{"formula": "Ge2TiNbO6", "sg": "R3", "xc": "vdW-DF2", "theoretical energy band gap [eV]": 0.00}
{"formula": "BaSrInAsO6", "sg": "F-43m", "xc": "MS-B86bl", "E_form [eV/atom]": -1.94}